Relaxed structures from a DFT study of Co substituting for Al at the coincidence interface of NiAl(110) with O-terminated α-quartz SiO2(0001)

They can include metastable forms and reference structures, such as a clean host or a free molecule. Learned potentials proposed many of the starting structures, and made any amorphous part.

A slab (Al91CoNi92O96Si40, net moment 4.1 μB), relaxed in r2SCAN with the first 54 atoms held:
320
Lattice="8.5906 0 0 0 20.2483 0 0 0 36.5" pbc="T T F"
Si 1.721 12.199 15.049
O 2.204 10.683 15.067
Si 1.805 7.101 15.336
Si 5.924 9.851 15.316
Si 1.688 17.089 15.341
Si 6.051 14.707 15.378
Si 6.151 19.43 15.353
Si 1.35 2.234 15.541
Si 5.831 4.633 15.468
O 5.475 0.411 16.125
O 1.165 8.38 16.137
O 6.087 8.532 16.229
O 5.422 11.062 16.289
O 6.557 13.489 16.318
O 2.344 15.921 16.283
O 1.01 3.581 16.354
O 2.326 6.003 16.386
O 5.229 15.69 16.383
O 0.728 17.831 16.438
O 6.41 18.176 16.367
O 6.87 3.853 16.504
Al 2.36 9.73 16.47
O 1.416 0.973 16.603
O 4.889 5.296 16.65
O 1.46 12.817 16.575
Al 8.49 4.444 17.481
Al 3.287 5 17.531
Al 5.874 12.322 17.498
Al 5.809 16.915 17.548
Al 3.006 16.685 17.829
Al 0.069 16.781 17.811
Al 0.117 0.612 17.944
Al 2.833 0.674 17.907
Al 5.644 0.659 17.853
Al 0.334 8.46 17.875
Al 0.188 12.48 17.932
Al 2.891 12.56 17.924
Ni 1.487 14.754 17.912
Al 5.774 8.43 17.958
Ni 4.417 14.513 18.017
Ni 7.367 14.653 18.017
Al 5.869 4.613 18.116
Ni 4.17 10.477 18.078
Ni 1.561 18.764 18.133
Ni 7.201 18.951 18.122
Ni 7.101 2.482 18.219
Ni 1.925 3.15 18.195
Ni 1.363 6.28 18.234
Ni 4.206 18.799 18.171
Ni 4.3 2.659 18.31
Ni 7.466 6.517 18.319
Ni 7.521 10.481 18.267
Ni 2.962 8.428 18.371
Ni 1.549 10.507 18.466
O 3.62 18.617 6.503
O 4.513 12.819 6.593
O 8.096 16.003 6.606
O 0.29 10.148 6.721
O 0.009 0.394 6.843
O 4.613 2.854 6.846
O 8.557 5.292 6.85
O 4.348 7.27 6.87
O 5.25 11.877 7.676
O 0.923 4.362 7.766
O 5.014 16.924 7.788
O 0.911 19.725 7.816
O 5.273 1.83 7.907
O 0.965 9.303 7.918
Si 7.527 16.323 8.05
Si 3.85 18.122 8.016
O 5.217 6.63 8.068
Si 4.049 12.87 8.143
Si 8.335 10.337 8.232
O 6.293 17.476 8.17
Si 8.287 0.369 8.429
Si 4.067 2.82 8.366
Si 8.297 5.201 8.441
Si 3.971 7.627 8.402
O 2.628 12.287 8.579
O 6.916 9.771 8.677
O 6.962 14.954 8.742
O 2.581 17.402 8.699
O 2.621 2.28 8.757
O 7.056 4.423 9.072
O 2.669 7.04 9.105
O 4.365 9.041 9.066
O 0.115 11.643 9.105
O 4.423 14.099 9.108
O 8.554 17.044 9.089
O 4.404 19.228 9.07
O 7.016 19.92 9.057
O 0.129 1.601 9.385
O 4.447 3.98 9.424
O 0.093 6.423 9.422
Si 5.734 9.574 9.749
Si 1.528 12.128 9.747
Si 5.807 14.618 9.796
Si 1.383 17.335 9.763
Si 5.695 19.638 9.929
Si 1.565 2.075 9.953
Si 5.846 4.387 10.13
Si 1.427 6.998 10.13
O 5.404 10.954 10.512
O 1.347 13.518 10.524
O 1.288 18.725 10.611
O 5.352 0.792 10.682
O 1.102 8.477 10.688
O 5.47 15.913 10.69
O 1.327 3.461 10.763
O 5.669 5.838 10.816
O 6.234 8.461 10.814
O 2.007 10.987 10.79
O 6.307 13.433 10.78
O 1.712 16.149 10.815
O 2.147 0.959 10.963
O 6 18.515 11.057
O 6.157 3.275 11.268
O 1.823 5.999 11.357
Si 1.655 9.666 11.635
Si 5.829 12.111 11.555
Si 1.588 14.736 11.551
Si 6.063 7.13 11.69
Si 5.788 17.075 11.746
Si 1.777 19.814 11.688
Si 5.725 1.824 11.849
Si 1.515 4.524 11.954
O 3.014 9.156 12.33
O 2.977 14.537 12.372
O 7.461 6.893 12.469
O 7.064 11.631 12.46
O 4.531 12.422 12.476
O 0.285 14.746 12.534
O 3.07 19.316 12.513
O 7.15 16.767 12.577
O 4.381 2.006 12.743
O 0.517 10.003 12.728
O 4.487 17.106 12.729
O 0.58 20.117 12.729
O 6.928 1.28 12.767
O 0.124 4.592 12.815
O 4.872 7.339 12.763
O 2.748 4.113 12.926
Si 3.886 13.626 13.338
Si 3.948 8.472 13.431
Si 8.174 15.881 13.443
Si 8.122 11.023 13.493
Si 3.876 18.369 13.533
Si 8.121 0.66 13.641
Si 8.047 5.869 13.562
Si 3.683 3.058 13.72
O 0.822 16.733 14.042
O 4.851 9.607 14.132
O 5.101 14.361 14.114
O 5.176 19.108 14.118
O 0.358 12.251 14.18
O 0.23 1.899 14.435
O 0.664 6.548 14.374
O 4.874 3.826 14.499
O 2.901 13.115 14.5
O 6.825 5.527 14.576
O 3.068 7.731 14.569
O 7.354 10.218 14.66
O 7.587 19.859 14.744
O 2.796 2.309 14.84
O 7.402 15.331 14.755
O 2.925 17.975 14.787
Ni 7.177 16.69 19.721
Ni 4.48 12.615 19.768
Ni 7.213 12.614 19.828
Ni 1.525 16.65 19.848
Ni 4.453 16.678 19.78
Ni 7.222 0.532 19.931
Al 0.12 14.62 19.903
Al 2.965 14.635 19.872
Al 5.851 14.644 19.901
Ni 1.516 0.437 19.99
Ni 4.36 0.492 19.996
Al 0.158 2.538 19.962
Ni 7.342 4.529 20.017
Ni 4.297 4.555 20.01
Al 5.81 6.529 20.035
Al 2.99 6.613 20.005
Ni 7.271 8.547 20
Al 5.836 10.588 19.982
Ni 1.553 12.591 20.021
Al 0.063 18.698 19.987
Al 5.801 18.742 19.991
Al 5.795 2.543 20.128
Ni 1.557 4.578 20.133
Ni 4.518 8.58 20.13
Al 2.918 18.689 20.058
Al 2.913 2.478 20.177
Al 0.157 6.572 20.216
Ni 1.481 8.594 20.249
Al 0.077 10.595 20.238
Al 3.061 10.558 20.169
Ni 1.545 14.633 21.888
Ni 7.242 14.642 21.924
Ni 4.416 14.656 21.897
Al 0.068 16.654 21.898
Al 2.976 16.654 21.904
Al 5.835 16.671 21.91
Al 0.077 0.473 22.008
Al 5.823 0.472 22.026
Ni 7.28 2.494 22.028
Ni 4.41 6.54 22.047
Al 0.079 12.637 22.015
Al 3.019 12.632 21.995
Al 5.82 12.635 21.955
Ni 1.487 18.681 22.017
Ni 4.404 18.673 21.995
Ni 7.245 18.691 22.009
Al 2.947 0.458 22.053
Ni 1.485 2.496 22.088
Ni 4.39 2.494 22.09
Al 0.101 4.526 22.104
Al 2.968 4.53 22.111
Al 5.828 4.52 22.059
Ni 7.229 6.525 22.088
Ni 1.59 6.558 22.133
Al 3.001 8.57 22.136
Al 5.864 8.562 22.11
Ni 1.571 10.605 22.139
Ni 4.457 10.597 22.111
Ni 7.202 10.623 22.109
Al 0.075 8.572 22.157
Al 0.105 14.641 23.949
Al 2.969 14.646 23.946
Ni 1.534 16.664 23.905
Ni 1.563 12.607 24.027
Ni 7.217 12.63 24.041
Al 5.819 14.656 23.962
Ni 4.403 16.683 23.972
Ni 7.236 16.667 23.995
Al 0.093 18.698 24.024
Al 2.947 18.701 24.008
Al 5.821 18.694 24.029
Ni 1.51 0.491 24.055
Ni 4.407 0.481 24.065
Ni 7.246 0.478 24.062
Al 0.081 2.511 24.098
Al 2.959 2.501 24.093
Al 5.837 2.495 24.1
Ni 1.532 4.543 24.121
Ni 4.424 4.506 24.114
Ni 7.24 4.531 24.134
Al 3.001 6.547 24.137
Al 5.822 6.538 24.139
Al 0.095 6.552 24.118
Ni 4.425 8.561 24.141
Al 0.093 10.602 24.1
Al 2.99 10.597 24.109
Al 5.837 10.605 24.128
Ni 4.42 12.622 24.09
Ni 1.534 8.58 24.161
Ni 7.261 8.567 24.163
Al 0.177 16.662 25.926
Al 0.093 12.628 25.993
Ni 1.544 14.621 25.972
Ni 4.352 14.684 25.954
Ni 7.286 14.672 25.95
Al 2.911 16.676 25.961
Ni 4.333 18.693 26.002
Ni 7.293 18.661 26.022
Al 5.828 0.415 26.109
Al 0.097 0.481 26.067
Al 2.959 0.482 26.061
Ni 1.533 2.49 26.09
Ni 4.41 2.494 26.135
Ni 7.245 2.499 26.125
Al 0.119 4.543 26.117
Al 2.958 4.518 26.104
Ni 1.558 6.57 26.102
Ni 7.247 6.554 26.149
Al 2.99 8.589 26.137
Ni 1.53 10.602 26.105
Ni 4.413 10.611 26.096
Ni 7.26 10.61 26.11
Al 2.998 12.621 26.111
Al 5.785 16.663 26.087
Ni 1.533 18.721 26.064
Al 5.823 4.532 26.195
Ni 4.397 6.557 26.203
Al 0.105 8.556 26.194
Al 5.82 8.578 26.151
Al 5.78 12.707 26.208
Ni 1.481 12.645 27.926
Ni 7.351 12.616 27.944
Ni 4.186 16.596 27.945
Ni 7.455 16.667 27.851
Ni 1.562 0.457 27.987
Ni 4.376 0.493 28.041
Ni 7.263 0.513 28.037
Ni 1.535 4.478 28.036
Ni 5.871 14.763 27.957
Ni 1.49 16.693 28.032
Ni 5.786 18.542 27.953
Ni 7.416 4.495 28.084
Ni 4.232 4.57 28.096
Ni 0.16 6.51 28.102
Ni 7.23 8.627 28.099
Ni 1.592 8.664 28.092
Ni 4.389 8.653 28.081
Al 0.074 14.601 28.061
Al 2.982 14.582 28.076
Al 0.055 18.78 28.102
Al 0.13 2.456 28.215
Al 2.953 2.483 28.229
Al 5.824 2.532 28.207
Al 5.851 10.643 28.162
Al 0.111 10.654 28.218
Al 2.968 10.69 28.164
Al 3.034 18.693 28.163
Al 2.848 6.587 28.262
Al 5.898 6.584 28.253
Al 5.864 16.745 29.575
Al 5.85 19.947 29.721
Co 5.824 4.553 29.756
Al 0.128 8.024 29.797
Al 8.584 16.691 29.95

A slab (Al91CoNi92O96Si40, net moment 4.5 μB), relaxed in r2SCAN with the first 54 atoms held:
320
Lattice="8.5906 0 0 0 20.2483 0 0 0 36.5" pbc="T T F"
Si 1.721 12.199 15.049
O 2.204 10.683 15.067
Si 1.805 7.101 15.336
Si 5.924 9.851 15.316
Si 1.688 17.089 15.341
Si 6.051 14.707 15.378
Si 6.151 19.43 15.353
Si 1.35 2.234 15.541
Si 5.831 4.633 15.468
O 5.475 0.411 16.125
O 1.165 8.38 16.137
O 6.087 8.532 16.229
O 5.422 11.062 16.289
O 6.557 13.489 16.318
O 2.344 15.921 16.283
O 1.01 3.581 16.354
O 2.326 6.003 16.386
O 5.229 15.69 16.383
O 0.728 17.831 16.438
O 6.41 18.176 16.367
O 6.87 3.853 16.504
Al 2.36 9.73 16.47
O 1.416 0.973 16.603
O 4.889 5.296 16.65
O 1.46 12.817 16.575
Al 8.49 4.444 17.481
Al 3.287 5 17.531
Al 5.874 12.322 17.498
Al 5.809 16.915 17.548
Al 3.006 16.685 17.829
Al 0.069 16.781 17.811
Al 0.117 0.612 17.944
Al 2.833 0.674 17.907
Al 5.644 0.659 17.853
Al 0.334 8.46 17.875
Al 0.188 12.48 17.932
Al 2.891 12.56 17.924
Ni 1.487 14.754 17.912
Al 5.774 8.43 17.958
Ni 4.417 14.513 18.017
Ni 7.367 14.653 18.017
Al 5.869 4.613 18.116
Ni 4.17 10.477 18.078
Ni 1.561 18.764 18.133
Ni 7.201 18.951 18.122
Ni 7.101 2.482 18.219
Ni 1.925 3.15 18.195
Ni 1.363 6.28 18.234
Ni 4.206 18.799 18.171
Ni 4.3 2.659 18.31
Ni 7.466 6.517 18.319
Ni 7.521 10.481 18.267
Ni 2.962 8.428 18.371
Ni 1.549 10.507 18.466
O 3.62 18.617 6.503
O 4.514 12.818 6.594
O 8.094 16.004 6.606
O 0.291 10.148 6.721
O 0.009 0.394 6.843
O 4.613 2.854 6.846
O 8.557 5.291 6.85
O 4.348 7.269 6.87
O 5.251 11.876 7.677
O 0.923 4.362 7.766
O 5.014 16.924 7.786
O 0.911 19.724 7.816
O 5.273 1.83 7.907
O 0.965 9.303 7.918
Si 7.527 16.323 8.05
Si 3.849 18.122 8.016
O 5.217 6.63 8.069
Si 4.05 12.869 8.143
Si 8.335 10.337 8.232
O 6.293 17.476 8.17
Si 8.287 0.369 8.429
Si 4.067 2.82 8.366
Si 8.297 5.2 8.441
Si 3.971 7.627 8.402
O 2.628 12.287 8.579
O 6.916 9.771 8.677
O 6.962 14.954 8.742
O 2.581 17.401 8.699
O 2.621 2.279 8.757
O 7.056 4.423 9.072
O 2.669 7.04 9.105
O 4.365 9.041 9.066
O 0.115 11.643 9.105
O 4.423 14.099 9.107
O 8.554 17.044 9.089
O 4.404 19.228 9.07
O 7.016 19.92 9.058
O 0.129 1.6 9.385
O 4.447 3.979 9.425
O 0.093 6.423 9.422
Si 5.734 9.573 9.749
Si 1.529 12.128 9.747
Si 5.807 14.618 9.795
Si 1.383 17.335 9.763
Si 5.695 19.638 9.929
Si 1.565 2.074 9.953
Si 5.846 4.386 10.131
Si 1.427 6.998 10.13
O 5.404 10.953 10.512
O 1.347 13.518 10.525
O 1.288 18.725 10.611
O 5.352 0.792 10.682
O 1.101 8.476 10.688
O 5.47 15.913 10.69
O 1.327 3.461 10.762
O 5.669 5.838 10.816
O 6.234 8.461 10.813
O 2.007 10.986 10.79
O 6.307 13.432 10.78
O 1.712 16.149 10.815
O 2.147 0.959 10.963
O 6 18.515 11.058
O 6.157 3.275 11.268
O 1.823 5.999 11.357
Si 1.655 9.666 11.636
Si 5.829 12.111 11.555
Si 1.588 14.736 11.551
Si 6.063 7.13 11.69
Si 5.788 17.074 11.746
Si 1.777 19.813 11.689
Si 5.725 1.824 11.849
Si 1.515 4.524 11.953
O 3.014 9.156 12.33
O 2.978 14.537 12.372
O 7.461 6.893 12.469
O 7.064 11.631 12.46
O 4.531 12.422 12.476
O 0.285 14.746 12.535
O 3.07 19.315 12.512
O 7.151 16.767 12.577
O 4.381 2.006 12.743
O 0.517 10.003 12.728
O 4.487 17.105 12.73
O 0.581 20.116 12.73
O 6.929 1.28 12.767
O 0.125 4.592 12.815
O 4.872 7.339 12.763
O 2.749 4.112 12.926
Si 3.886 13.626 13.338
Si 3.948 8.472 13.431
Si 8.174 15.881 13.443
Si 8.122 11.024 13.493
Si 3.876 18.369 13.533
Si 8.121 0.66 13.641
Si 8.047 5.869 13.561
Si 3.683 3.058 13.72
O 0.822 16.733 14.042
O 4.851 9.607 14.132
O 5.102 14.36 14.113
O 5.176 19.108 14.118
O 0.358 12.251 14.18
O 0.23 1.899 14.435
O 0.664 6.548 14.374
O 4.873 3.826 14.5
O 2.901 13.115 14.499
O 6.825 5.526 14.576
O 3.068 7.731 14.569
O 7.354 10.218 14.66
O 7.588 19.859 14.744
O 2.796 2.309 14.84
O 7.402 15.331 14.755
O 2.925 17.975 14.787
Ni 7.176 16.691 19.717
Ni 4.482 12.614 19.764
Ni 7.213 12.615 19.828
Ni 1.525 16.65 19.847
Ni 4.454 16.68 19.778
Ni 7.222 0.534 19.927
Al 0.119 14.621 19.902
Al 2.966 14.636 19.873
Al 5.85 14.645 19.902
Ni 1.517 0.44 19.987
Ni 4.359 0.493 19.992
Al 0.159 2.542 19.962
Ni 7.337 4.529 20.029
Ni 4.301 4.556 20.02
Al 5.813 6.529 20.04
Al 2.99 6.612 20.008
Ni 7.273 8.548 19.997
Al 5.837 10.588 19.981
Ni 1.552 12.592 20.02
Al 0.062 18.699 19.982
Al 5.801 18.744 19.989
Al 5.795 2.546 20.132
Ni 1.558 4.578 20.142
Ni 4.518 8.58 20.128
Al 2.918 18.69 20.055
Al 2.915 2.482 20.179
Al 0.157 6.57 20.218
Ni 1.48 8.593 20.245
Al 0.077 10.595 20.238
Al 3.062 10.558 20.168
Ni 1.544 14.634 21.889
Ni 7.242 14.644 21.92
Ni 4.416 14.662 21.9
Al 0.067 16.654 21.895
Al 2.974 16.655 21.904
Al 5.835 16.675 21.91
Al 0.08 0.478 22.006
Al 2.943 0.462 22.047
Al 5.825 0.477 22.02
Ni 7.285 2.502 22.029
Al 0.078 12.638 22.014
Al 3.021 12.634 21.993
Al 5.819 12.637 21.953
Ni 1.48 18.678 22.006
Ni 4.404 18.68 21.989
Ni 7.25 18.699 22.004
Ni 1.485 2.5 22.092
Ni 4.389 2.495 22.101
Al 0.105 4.529 22.12
Al 2.966 4.532 22.127
Al 5.83 4.522 22.075
Ni 4.409 6.54 22.053
Ni 7.232 6.526 22.097
Ni 1.589 6.559 22.139
Al 2.999 8.57 22.131
Al 5.865 8.562 22.104
Ni 1.573 10.609 22.134
Ni 4.456 10.597 22.11
Ni 7.202 10.622 22.108
Al 0.077 8.572 22.155
Al 0.102 14.64 23.949
Al 2.969 14.647 23.947
Ni 1.526 16.657 23.915
Ni 4.401 0.478 24.05
Ni 7.254 0.473 24.049
Ni 1.563 12.611 24.022
Ni 7.216 12.628 24.041
Al 5.819 14.659 23.959
Ni 4.399 16.689 23.972
Ni 7.243 16.669 23.992
Al 0.099 18.698 24.017
Al 2.93 18.7 23.98
Al 5.827 18.695 24.016
Ni 1.514 0.502 24.058
Al 0.086 2.516 24.107
Al 2.955 2.508 24.102
Al 5.845 2.491 24.098
Ni 4.421 4.506 24.139
Al 2.999 6.547 24.147
Al 5.822 6.543 24.141
Al 0.102 6.553 24.13
Ni 4.421 8.57 24.128
Ni 7.262 8.575 24.148
Al 0.095 10.604 24.095
Al 2.988 10.6 24.105
Al 5.836 10.608 24.126
Ni 4.42 12.622 24.088
Ni 1.53 4.547 24.157
Ni 7.253 4.534 24.164
Ni 1.538 8.58 24.16
Ni 7.283 14.669 25.944
Al 0.171 16.661 25.947
Ni 4.293 18.701 25.928
Al 0.093 12.632 25.991
Ni 1.544 14.624 25.976
Ni 4.351 14.685 25.953
Al 2.913 16.676 25.975
Ni 7.322 18.658 26.011
Al 5.829 0.4 26.097
Al 0.102 0.489 26.069
Al 2.969 0.492 26.076
Ni 1.537 2.508 26.11
Ni 4.414 2.484 26.114
Ni 7.25 2.495 26.119
Ni 1.569 6.566 26.127
Ni 7.247 6.559 26.138
Al 2.991 8.591 26.136
Al 5.82 8.588 26.14
Ni 1.527 10.602 26.102
Ni 4.409 10.618 26.091
Ni 7.263 10.617 26.104
Al 2.996 12.624 26.11
Al 5.782 16.667 26.065
Ni 1.543 18.727 26.051
Al 0.109 4.549 26.19
Al 2.979 4.519 26.153
Al 5.824 4.53 26.188
Ni 4.399 6.559 26.202
Al 0.105 8.555 26.182
Al 5.777 12.713 26.207
Ni 5.733 18.55 27.829
Ni 7.351 12.627 27.941
Ni 1.478 12.657 27.924
Ni 5.874 14.758 27.943
Ni 4.218 16.586 27.945
Ni 7.417 16.672 27.859
Ni 1.569 0.467 27.993
Ni 7.263 0.503 28.028
Ni 1.489 16.705 28.05
Ni 4.42 0.473 28.061
Ni 1.576 4.477 28.073
Ni 0.125 6.476 28.106
Ni 1.574 8.644 28.088
Ni 4.386 8.672 28.072
Ni 7.245 8.661 28.088
Al 0.065 14.619 28.071
Al 2.982 14.591 28.078
Al 0.072 18.786 28.092
Al 0.119 2.472 28.22
Al 2.984 2.48 28.234
Al 5.826 2.47 28.172
Ni 7.26 4.491 28.161
Ni 4.367 4.581 28.175
Al 5.906 6.657 28.224
Al 0.116 10.666 28.217
Al 2.955 10.686 28.161
Al 5.846 10.656 28.153
Al 3.051 18.689 28.15
Al 2.876 6.589 28.272
Co 5.939 17.013 29.628
Al 5.993 19.708 29.73
Al 0.104 8.002 29.79
Al 8.493 16.745 29.93
Al 5.833 4.566 30.003

A slab (Al92Ni92O96Si40, net moment 1.3 μB), relaxed in r2SCAN with the first 54 atoms held:
320
Lattice="8.5906 0 0 0 20.2483 0 0 0 36.5" pbc="T T F"
Si 1.721 12.199 15.049
O 2.204 10.683 15.067
Si 1.805 7.101 15.336
Si 5.924 9.851 15.316
Si 1.688 17.089 15.341
Si 6.051 14.707 15.378
Si 6.151 19.43 15.353
Si 1.35 2.234 15.541
Si 5.831 4.633 15.468
O 5.475 0.411 16.125
O 1.165 8.38 16.137
O 6.087 8.532 16.229
O 5.422 11.062 16.289
O 6.557 13.489 16.318
O 2.344 15.921 16.283
O 1.01 3.581 16.354
O 2.326 6.003 16.386
O 5.229 15.69 16.383
O 0.728 17.831 16.438
O 6.41 18.176 16.367
O 6.87 3.853 16.504
Al 2.36 9.73 16.47
O 1.416 0.973 16.603
O 4.889 5.296 16.65
O 1.46 12.817 16.575
Al 8.49 4.444 17.481
Al 3.287 5 17.531
Al 5.874 12.322 17.498
Al 5.809 16.915 17.548
Al 3.006 16.685 17.829
Al 0.069 16.781 17.811
Al 0.117 0.612 17.944
Al 2.833 0.674 17.907
Al 5.644 0.659 17.853
Al 0.334 8.46 17.875
Al 0.188 12.48 17.932
Al 2.891 12.56 17.924
Ni 1.487 14.754 17.912
Al 5.774 8.43 17.958
Ni 4.417 14.513 18.017
Ni 7.367 14.653 18.017
Al 5.869 4.613 18.116
Ni 4.17 10.477 18.078
Ni 1.561 18.764 18.133
Ni 7.201 18.951 18.122
Ni 7.101 2.482 18.219
Ni 1.925 3.15 18.195
Ni 1.363 6.28 18.234
Ni 4.206 18.799 18.171
Ni 4.3 2.659 18.31
Ni 7.466 6.517 18.319
Ni 7.521 10.481 18.267
Ni 2.962 8.428 18.371
Ni 1.549 10.507 18.466
O 3.62 18.619 6.504
O 4.514 12.817 6.594
O 8.094 16.006 6.606
O 0.29 10.149 6.721
O 0.007 0.396 6.841
O 4.613 2.853 6.846
O 8.556 5.292 6.85
O 4.349 7.269 6.871
O 5.251 11.876 7.678
O 0.921 4.362 7.765
O 5.012 16.923 7.79
O 0.908 19.724 7.813
O 5.273 1.829 7.908
O 0.965 9.304 7.918
Si 3.848 18.122 8.017
O 5.218 6.629 8.07
Si 4.049 12.869 8.143
Si 7.526 16.324 8.05
Si 8.335 10.337 8.232
O 6.291 17.476 8.17
Si 8.286 0.37 8.427
Si 4.066 2.819 8.366
Si 8.296 5.2 8.441
Si 3.971 7.626 8.402
O 2.628 12.287 8.579
O 6.916 9.771 8.678
O 6.961 14.954 8.741
O 2.578 17.402 8.697
O 2.621 2.279 8.757
O 7.056 4.423 9.072
O 2.669 7.039 9.105
O 4.365 9.04 9.066
O 0.115 11.643 9.106
O 4.423 14.099 9.107
O 8.551 17.045 9.091
O 4.402 19.227 9.072
O 7.014 19.921 9.056
O 0.128 1.6 9.384
O 4.447 3.979 9.425
O 0.092 6.423 9.422
Si 5.734 9.573 9.749
Si 1.528 12.127 9.748
Si 5.807 14.618 9.795
Si 1.381 17.335 9.764
Si 5.694 19.638 9.929
Si 1.564 2.074 9.953
Si 5.845 4.386 10.131
Si 1.427 6.997 10.13
O 5.403 10.953 10.513
O 1.347 13.517 10.525
O 1.287 18.725 10.611
O 5.352 0.792 10.682
O 1.102 8.476 10.689
O 5.471 15.912 10.691
O 1.326 3.461 10.761
O 5.668 5.838 10.816
O 6.234 8.461 10.814
O 2.006 10.986 10.79
O 6.307 13.431 10.779
O 1.712 16.149 10.814
O 2.146 0.959 10.964
O 6.001 18.515 11.057
O 6.156 3.275 11.269
O 1.823 5.998 11.357
Si 1.654 9.666 11.636
Si 5.829 12.111 11.555
Si 1.588 14.736 11.551
Si 6.063 7.13 11.69
Si 5.788 17.075 11.746
Si 1.777 19.814 11.689
Si 5.726 1.824 11.85
Si 1.515 4.523 11.953
O 3.014 9.156 12.33
O 2.977 14.538 12.372
O 7.461 6.892 12.469
O 7.064 11.631 12.461
O 4.531 12.422 12.475
O 0.284 14.746 12.534
O 3.071 19.316 12.512
O 7.151 16.768 12.578
O 4.382 2.005 12.744
O 0.517 10.003 12.728
O 4.487 17.106 12.729
O 0.581 20.116 12.731
O 6.93 1.279 12.766
O 0.125 4.592 12.815
O 4.872 7.339 12.763
O 2.749 4.111 12.925
Si 3.886 13.626 13.338
Si 3.948 8.472 13.431
Si 8.173 15.882 13.443
Si 8.121 11.023 13.493
Si 3.876 18.369 13.533
Si 8.122 0.66 13.641
Si 8.047 5.868 13.561
Si 3.683 3.057 13.719
O 0.822 16.733 14.042
O 4.851 9.607 14.132
O 5.101 14.361 14.114
O 5.176 19.107 14.118
O 0.359 12.251 14.18
O 0.23 1.9 14.435
O 0.664 6.548 14.374
O 4.873 3.827 14.5
O 2.901 13.115 14.5
O 6.825 5.526 14.576
O 3.068 7.731 14.57
O 7.355 10.218 14.66
O 7.588 19.859 14.745
O 2.796 2.309 14.84
O 7.402 15.331 14.755
O 2.925 17.975 14.787
Ni 7.176 16.691 19.719
Ni 4.481 12.614 19.768
Ni 7.213 12.614 19.827
Ni 1.525 16.65 19.848
Ni 4.454 16.679 19.778
Ni 7.221 0.533 19.927
Al 0.119 14.621 19.903
Al 2.965 14.636 19.872
Al 5.851 14.645 19.901
Ni 1.517 0.437 19.987
Ni 4.359 0.492 19.993
Al 0.157 2.54 19.962
Ni 7.338 4.529 20.027
Ni 4.301 4.555 20.019
Al 5.812 6.528 20.04
Al 2.989 6.612 20.007
Ni 7.273 8.547 19.996
Al 5.837 10.588 19.98
Ni 1.553 12.592 20.019
Al 0.062 18.698 19.987
Al 5.801 18.742 19.992
Al 5.795 2.545 20.131
Ni 1.557 4.577 20.14
Ni 4.518 8.579 20.127
Al 2.919 18.689 20.058
Al 2.914 2.48 20.178
Al 0.156 6.569 20.218
Ni 1.479 8.593 20.245
Al 0.077 10.595 20.237
Al 3.061 10.557 20.168
Ni 1.545 14.634 21.886
Ni 7.24 14.642 21.923
Ni 4.417 14.657 21.895
Al 0.066 16.654 21.898
Al 2.978 16.655 21.904
Al 5.835 16.673 21.911
Al 0.078 0.474 22.003
Al 2.945 0.46 22.049
Al 5.823 0.475 22.02
Ni 7.282 2.498 22.031
Al 0.079 12.638 22.012
Al 3.019 12.633 21.993
Al 5.82 12.635 21.954
Ni 1.487 18.678 22.015
Ni 4.405 18.68 21.999
Ni 7.245 18.695 22.012
Ni 1.484 2.496 22.087
Ni 4.389 2.499 22.095
Al 0.104 4.527 22.117
Al 2.964 4.531 22.125
Al 5.829 4.521 22.073
Ni 4.408 6.539 22.053
Ni 7.231 6.524 22.096
Ni 1.588 6.558 22.138
Al 2.998 8.569 22.13
Al 5.865 8.561 22.103
Ni 1.572 10.608 22.134
Ni 4.456 10.596 22.108
Ni 7.202 10.621 22.108
Al 0.077 8.571 22.155
Al 0.104 14.641 23.947
Al 2.97 14.646 23.944
Ni 1.535 16.662 23.904
Ni 1.508 0.493 24.048
Ni 7.249 0.472 24.047
Ni 1.563 12.61 24.022
Ni 7.218 12.628 24.041
Al 5.819 14.656 23.961
Ni 4.405 16.685 23.975
Ni 7.234 16.669 23.998
Al 0.094 18.695 24.022
Al 2.946 18.699 24.006
Al 5.822 18.693 24.031
Ni 4.405 0.474 24.05
Al 0.086 2.514 24.103
Al 2.952 2.503 24.095
Al 5.841 2.491 24.099
Ni 4.416 4.504 24.134
Al 2.997 6.545 24.146
Al 5.82 6.541 24.139
Al 0.101 6.551 24.128
Ni 4.42 8.568 24.126
Ni 7.261 8.573 24.148
Al 0.095 10.602 24.095
Al 2.988 10.598 24.104
Al 5.836 10.606 24.125
Ni 4.419 12.621 24.089
Ni 1.528 4.544 24.154
Ni 7.252 4.533 24.159
Ni 1.538 8.577 24.16
Ni 7.285 14.67 25.95
Al 0.177 16.659 25.926
Al 2.951 0.48 26.048
Al 0.095 12.628 25.99
Ni 1.546 14.619 25.97
Ni 4.352 14.683 25.952
Al 2.912 16.674 25.96
Ni 4.332 18.693 26.005
Ni 7.295 18.659 26.025
Al 5.831 0.41 26.099
Al 0.102 0.481 26.055
Ni 1.532 2.505 26.105
Ni 4.401 2.478 26.114
Ni 7.255 2.495 26.117
Al 2.975 4.517 26.148
Ni 1.567 6.562 26.127
Ni 7.243 6.555 26.135
Al 2.99 8.586 26.135
Al 5.819 8.584 26.138
Ni 1.528 10.596 26.1
Ni 4.408 10.612 26.088
Ni 7.263 10.612 26.102
Al 2.997 12.619 26.109
Al 5.785 16.663 26.09
Ni 1.532 18.717 26.057
Al 0.106 4.548 26.186
Al 5.82 4.524 26.182
Ni 4.399 6.554 26.2
Al 0.102 8.55 26.181
Al 5.779 12.707 26.203
Ni 1.482 12.641 27.923
Ni 7.35 12.616 27.94
Ni 4.183 16.592 27.947
Ni 7.458 16.663 27.853
Ni 1.557 0.463 27.983
Ni 4.354 0.474 28.019
Ni 7.291 0.495 28.017
Ni 5.869 14.758 27.954
Ni 1.491 16.684 28.031
Ni 5.787 18.537 27.961
Ni 1.571 4.481 28.069
Ni 0.118 6.471 28.104
Ni 1.572 8.635 28.087
Ni 4.386 8.666 28.071
Ni 7.242 8.654 28.087
Al 0.075 14.596 28.059
Al 2.984 14.576 28.075
Al 0.068 18.77 28.1
Al 0.119 2.475 28.22
Al 2.968 2.486 28.233
Al 5.819 2.457 28.162
Ni 7.252 4.486 28.155
Ni 4.364 4.573 28.167
Al 5.904 6.65 28.224
Al 0.115 10.657 28.215
Al 2.956 10.677 28.161
Al 5.845 10.652 28.152
Al 3.023 18.685 28.162
Al 2.879 6.584 28.27
Al 5.863 16.729 29.571
Al 5.847 19.986 29.698
Al 0.101 7.996 29.789
Al 5.826 4.544 29.998
Al 8.587 16.683 29.951
